Calculated properties

TiFe2Cd (P4/mmm, no. 123) by WC (remark: doubtful) → density of states within about 0.2 eV of the Fermi level 1.119 states/eV per atom, mean Fermi velocity 1.965 10⁵ m/s, spin polarisation near the Fermi level -40.37 %, largest spin moment on one atom 1.978 μB
Pt7Pd (Fm-3m, no. 225), pressurized to 3 GPa by revTPSS → density of states within about 0.2 eV of the Fermi level 1.846 states/eV per atom